DFT results

Hf3TiPd2 (P4mm) by vdW-DF => density of states within about 0.4 eV of the Fermi energy 0.702 states/eV per atom
NaLi2AgI4 (I-42m), (100) surface, 16.5 Å film by PBEsol => average nearest-neighbor distance 2.761 Å, z_max − z_min of the slab's atomic positions 16.49 Å, minimum atomic pair distance r_min 2.591 Å
(1 0 0)-oriented orthorhombic VNbO4 surface (#35), 6.6 Å film by GAM => maximum atom-resolved spin moment 1.557 μB
Ta4VMn5 (P4/mmm), (101) surface, 8.8 Å film by r2SCAN+rVV10 => WF 4.0 eV